HfC (space group Fm-3m), Y migration by the vacancy mechanism, on Hf's site, paired with a vacancy of Hf by r²SCAN => q_Bader(Y) at the transition state 1.72 e, magnetic moment of Y at the transition state 0 μ_B, saddle-point relaxation volume 11.1 Å³, nearest yttrium-carbon distance at the transition state 2.37 Å
CoSi2 (space group Fm-3m), Y on Co's site by r²SCAN => q_Bader(Y) 1.39 e, magnetic moment on the Y atom 0 μ_B, relaxation volume 22.7 Å³, minimum Y-Si distance 2.59 Å, minimum Y-Co distance 3.12 Å
an extra Y atom in porous organosilicate glass (SiCOH) with two methyl groups to three Si, charge 0, mean over cells' lowest sites by r²SCAN (remark: the glass is a bond-switching model) => net atomic charge of Y from Bader analysis 2.09 e, total spin moment of the cell 1 μ_B
cubic trinickel silicide (space group Pm-3m), Y-on-Si substitution (Y_Si) by r²SCAN => q_Bader(Y) 1.44 e, magnetic moment on the Y atom 0.02 μ_B, relaxation volume 13.4 Å³, minimum Y-Ni distance 2.59 Å